1. amorphous indium-gallium oxide (3:1 In:Ga), O atom (bonded to 1 In and 2 Ga; 3.20 Å from the defect) at interstitial H (charge -1; as H on metal; nearest metals Ga at 1.5 Å, Ga at 3.0 Å, In at 3.0 Å, Ga at 3.1 Å and Ga at 3.2 Å): HSE06 on r2SCAN geometries (remark: such values missed their lab check; a learned potential made the glass; usually not the lowest form at this charge) quadrupole coupling C_Q of ¹⁷O 5.89 MHz
2. Si(OEt)4 adsorbed on Si(110), with one H on each top Si atom, coverage 0.80 per nm², intact: r2SCAN+rVV10 deformation energy of the surface 0.01 eV, deformation energy of the adsorbate 0.02 eV, interaction energy of the deformed adsorbate and surface -0.61 eV, nonlocal dispersion term of the adsorption energy -0.44 eV
3. protonolysis reaction AlH(CH3)2(g) + N2H4(g) → AlH(NH2NH)(CH3)(g) + CH4(g): ωB97X-D3(BJ) reaction entropy at 298 K and 1 bar -37.2 J/(mol K), zero-point contribution to the reaction enthalpy 0.1 kJ/mol
4. orthorhombic Pca2_1 ZrO2 with Ga and Sc on 6.25% and 6.25% of the cation sites and compensating V_O on 3.12% of the O sites, stress-free, one quasi-random Zr28Ga2Sc2O62 cell, single domain, axis 1 the long one and 3 along the polarization as counted from fluorite: DFT-PBEsol (remark: not checked against measurements; the polar phase is strongly distorted; uncertain, as one strain is very soft; functionals disagree widely) piezoelectric constant d33 -4.5 pm/V
5. anatase TiO2 with 1 Ga for Ti and 1 Cl for O in 8 formula units, lowest arrangement found, stress-free, space group P1: r2SCAN+rVV10 (remark: not checked against measurements) effective coordination number of Ti 5, largest displacement of Ti from its ideal site 0.40 Å, largest displacement of Cl from its ideal site 0.23 Å, largest displacement of O from its ideal site 0.32 Å
6. orthorhombic (Pca2_1) Hf0.5Zr0.5O2(111) ferroelectric capacitor with N-terminated WN(0001) electrodes at zero bias, 6 cation planes thick, ordered alloy, NiAs-type WN strained to fit the film, abrupt single-domain model, polarization counted from cubic fluorite: RPBE on r2SCAN+rVV10 geometries (remark: the same calculation in r2SCAN+rVV10 missed its lab check; an electrode reconstructed; includes any change in the interface's bonding) change in the electron barrier on polarization switching (pointing away from the electrode minus toward it) -0.56 eV
7. α-cristobalite SiO2(101) with 4.9 single silanols per nm², reaction OH* + BuSH → SBu* + H2O (BuSH = butanethiol), 1.63 nm² cell: r2SCAN+rVV10 (remark: not checked against measurements; the gaseous product is hardly bound there) reaction energy (from the separated reactants to the adsorbed products) 0.38 eV
8. Al(N(CH3)2)F2 fragment on the aluminum-terminated RuAl(100) surface: detailed balance with unit sticking on rev-vdW-DF2 (remark: this method missed its lab check on binding energies) log10 of the desorption rate constant in s⁻¹ (200 °C) -12.1, log10 of the desorption rate constant in s⁻¹ (300 °C) -6.8, log10 of the desorption rate constant in s⁻¹ (400 °C) -3.1
9. clean β-Si3N4(0001) surface, C atom (bonded to 3 H and N; 1.9 Å above the adsorbate-free surface's top heavy atom) of intact adsorbed SiMe3(NMe2), coverage 0.67 per nm²: r2SCAN+rVV10 (remark: the surface is metastable, as it has a lower form; at best metastable, as a reacted form is lower) bond length C-H 1.09 Å, bond length C-N 1.51 Å
10. Cd adatom on free-standing graphene with a divacancy having 4 edge C atoms substituted by N, where it lands: r2SCAN+rVV10 (remark: this method missed its lab check) distance from the sheet's mid-plane 1.08 Å
11. amorphous gallium-zinc oxide (1:5 Ga:Zn), Zn atom (bonded to 3 O; 3.90 Å from the defect) at an O vacancy (charge +2; the missing O was bonded to 4 Zn; nearest metals Zn at 2.3 Å, Zn at 2.7 Å, Zn at 2.8 Å, Zn at 3.4 Å and Zn at 3.7 Å): HSE06 on r2SCAN geometries (remark: such values missed their lab check; a learned potential made the glass) quadrupole coupling C_Q of ⁶⁷Zn 54.6 MHz
12. benzene adsorbed on bare Cu(111), coverage 1.14 per nm², intact: rev-vdW-DF2 (remark: the same calculation in r2SCAN+rVV10 missed its lab check) adsorption energy (negative if bound) -0.57 eV
13. decomposition of surface-bound SiBrN(CH3)2 to surface-bound N(CH3)2 and SiBr on silicon-terminated tetragonal WSi2(112): optB88-vdW//rev-vdW-DF2 (remark: the same calculation in rev-vdW-DF2 missed its lab check) activation barrier from the adsorbed reactant 0.15 eV
14. surface reaction CH3CO(a) → CH3C(a) + O(a) on Rh(111) at a pre-existing CH3C coverage of 6.0 nm⁻², 1.01 nm² cell: r2SCAN+rVV10//rev-vdW-DF2 (remark: not checked against measurements; the slab's lower magnetic state isn't used) reaction energy (each species adsorbed separately) -0.04 eV
15. gaseous MoCl4(NMe2)⁻, triplet, anion of: tetrachloro(dimethylamido)molybdenum: ωB97X-D3(BJ) largest Cl-Mo-N angle 107 degrees
16. dissociation of adsorbed Pt(CH3C(O)CHC(CH2)O) into Pt* and CH3C(O)CHC(CH2)O* on Pt(111): harmonic transition-state theory on r2SCAN+rVV10//rev-vdW-DF2 (remark: the same calculation in rev-vdW-DF2 missed its lab check on barriers) log10 of the forward rate constant in s⁻¹ (200 °C) 3.2, log10 of the forward rate constant in s⁻¹ (300 °C) 5.0, log10 of the forward rate constant in s⁻¹ (400 °C) 6.3, log10 of the backward rate constant in s⁻¹ (300 °C, per site at unit coverages) 8.3